Computed values

| formula | symmetry | functional | result |
|---|---|---|---|
| CaNiAl2 | Cmcm | DFT (r2SCAN) | average QTAIM atomic volume of Ca 14.3 Å^3; average QTAIM atomic volume of Ni 28.5 Å^3; average QTAIM atomic volume of Al 15.9 Å^3 |
| Na3CmF8 | I4/mmm | DFT (r2SCAN) | imaginary part of the dielectric constant due to interband transitions at 3 eV 1.3; imaginary part of the dielectric constant due to interband transitions at 5 eV 0.68 |
| Ca3La2Si4 | P21/c | DFT (r2SCAN) | shear modulus of elasticity 39.4 GPa; Young's modulus 95.0 GPa; Poisson ratio (ν) 0.21; mass density 3.59 g/cm^3; hydrostatic bulk modulus 52.7 GPa; universal anisotropy index A^U 0.47 |
| YZnIn | Imm2 | DFT (r2SCAN) | 400–700 nm absorption cross section per volume of a sphere in water in the small-particle limit 15 μm²/μm³; 700–1350 nm absorption cross section per volume of a sphere in water in the small-particle limit 5.0 μm²/μm³ |
| HfZrPd | I4mm | DFT (r2SCAN) | plasma frequency ωp 4.59 eV; r.m.s. Fermi speed 5.09 ×10⁵ m/s; ρ0 × λ 12.4 ×10⁻¹⁶ Ω m²; ωp,min 4.35 eV; maximum Drude plasma frequency 4.70 eV; ρ0λ along the best axis 12.1 ×10⁻¹⁶ Ω m² |
| Cs2AgCrS4 | Fddd | r²SCAN+rVV10 | mean net atomic charge of Cs from Bader analysis 0.83 e; mean net atomic charge of Ag from Bader analysis 0.35 e; mean net atomic charge of Cr from Bader analysis 1.35 e; mean net atomic charge of S from Bader analysis -0.84 e |
| La4Pd3Sb8 | P-4m2 | r²SCAN+rVV10 | reflectivity at 450 nm 39 %; reflectivity at 550 nm 41 %; reflectivity at 633 nm 50 %; reflectivity at 650 nm 53 % |
| pyrochlore Hg2Nb2O7 | - | DFT (r2SCAN) | shear modulus of elasticity 74.7 GPa; Young's modulus 195 GPa; Poisson ratio (ν) 0.31; mass density 8.06 g/cm^3; hydrostatic bulk modulus 168 GPa; universal anisotropy index A^U 0.03 |